1. reaction RuCp2* → Ru(Cp)* + (Cp)* on Ru(0001) precovered with 10.1 H per nm², simulation cell of 1.59 nm² in the surface plane: optB88-vdW//rev-vdW-DF2 (remark: the same calculation in rev-vdW-DF2 missed its lab check on clean surfaces' barriers; the search may have missed a lower arrangement of the layer; DFT didn't follow the whole path; the clean surface's value is doubtful) transition-state destabilisation relative to the clean surface, both energies referenced to the gas (positive = less stable) 0.40 eV
2. the reaction N2H4* → 2 NH2* on Mo(110) precovered with 1.7 (CH3)3CN per nm², 1.75 nm² cell: RPBE//rev-vdW-DF2 (remark: the clean surface's cell may differ in width) transition-state destabilisation relative to the clean surface, both energies referenced to the gas (positive = less stable) 0.07 eV